First-principles data

| Compound | Symmetry | Method | Result |
|---|---|---|---|
| CaCuZn | Pnma | DFT-r2SCAN | L* value 87; a* (CIELAB colour) -3; CIELAB b* 3; chroma C* 4 |
| Zn₁₅Ga | P6̄m2 | DFT-r2SCAN | real dielectric function ε1(633 nm) -19; imaginary permittivity ε″ at 633 nm 59 |